First-principles data

According to r2SCAN+rVV10, a Ta atom (in a molecule with no bond to the surface; bonded to 5 N) of intact adsorbed Ta(NMe2)5 on hydroxylated α-Al2O3(0001), with 15.3 bridging OH per nm² (coverage 0.73 per nm²) has a shortest Ta–N bond of 1.98 Å, a maximum bond distance r_max(Ta–N) of 2.05 Å and a height above the topmost non-hydrogen atom of the adsorbate-free surface of 4.6 Å.